We ran PBEsol+DMFT on Ni₃Co (space group I4/mmm) and found that its largest long-lived d-shell local moment in the paramagnetic state is 1.260 μB, its largest instantaneous d-shell moment m_inst is 1.741 μB and its quasiparticle mass renormalization is 2.587.
We ran PBEsol+DMFT on ReVSe₄ (space group Cm) (P = 6 GPa) and found that its largest long-lived d-shell local moment in the paramagnetic state is 0.127 μB, its largest instantaneous d-shell moment m_inst is 1.776 μB and its quasiparticle mass renormalization is 1.081.
We ran PBEsol+DMFT on 1T-NbTe₂ and found that its largest long-lived d-shell local moment in the paramagnetic state is 0.221 μB, its largest instantaneous d-shell moment m_inst is 1.774 μB and its quasiparticle mass renormalization is 1.149.
We ran PBEsol+DMFT on CsMnCl3 (space group Pm-3m) and found that its largest long-lived d-shell local moment in the paramagnetic state is 4.845 μB and its largest instantaneous d-shell moment m_inst is 4.860 μB.
When Co₄MnTe₆ (space group R3̄) (ε_biax = -2% in the (0001) plane) is calculated with PBEsol+DMFT (remark: not the ground state), the largest long-lived d-shell local moment in the paramagnetic state is 2.962 μB and the largest instantaneous d-shell moment m_inst is 3.216 μB.
We ran PBEsol+DMFT on Ti₃Se₄ (space group C2/m) ([001] axis strained uniaxially by -0.75%) and found that its largest long-lived d-shell local moment in the paramagnetic state is 0.529 μB, its largest instantaneous d-shell moment m_inst is 1.606 μB and its quasiparticle mass renormalization is 1.425.
When CoNi2 (space group Cmcm) is calculated with PBEsol+DMFT, the largest long-lived d-shell local moment in the paramagnetic state is 1.142 μB, the largest instantaneous d-shell moment m_inst is 1.708 μB and the quasiparticle mass renormalization is 2.538.
We ran PBEsol+DMFT on Au₃V (space group P6₃/mmc) and found that its largest long-lived d-shell local moment in the paramagnetic state is 3.934 μB and its largest instantaneous d-shell moment m_inst is 4.071 μB.